Calculated properties

Crystal  Symmetry  Theory  V/N [Å³/atom]
Cd5HgS6  No. 8  PBEsol  24.9